According to DFT-HSE06, In2Al3GaAs4P2 (space group Cm) (at 1 GPa) has a lowest zone-center optical phonon frequency (negative if imaginary) of 42.79 cm⁻¹.
At the MACE-MPA-0 (machine-learned potential) level, A15 Fe (+2.4% biaxial strain in the (001) plane, other dimensions held) shows a lowest zone-center optical phonon frequency (negative if imaginary) of 122.4 cm⁻¹.
According to PET-OMat-S (machine-learned potential), NaLi2BiCl6 (space group R3, No. 146) (on the lattice of NaLi2BiBr6) has a lowest zone-center optical phonon frequency (negative if imaginary) of 47.11 cm⁻¹.
At the DFT-r2SCAN level, RhPb2 (space group I4/mcm) shows a lowest zone-center optical phonon frequency (negative if imaginary) of 63.86 cm⁻¹.
At the SG4 level, Ta3W2Co (space group P4/mmm) shows a lowest zone-center optical phonon frequency (negative if imaginary) of 69.96 cm⁻¹.
At the SevenNet-0+D3(BJ) (machine-learned potential) level, LaNbSe4 (space group P2/c) shows a lowest zone-center optical phonon frequency (negative if imaginary) of 36.33 cm⁻¹.
According to HISS, KNa2BiBr6 (space group R3, No. 146) (-0.8% biaxial strain in the (0001) plane) has a lowest zone-center optical phonon frequency (negative if imaginary) of 43.18 cm⁻¹.
At the DFT-HSE06 level, Hf4GaPb (space group I422) (on the lattice of Hf4AlPb) shows a lowest zone-center optical phonon frequency (negative if imaginary) of 50.87 cm⁻¹.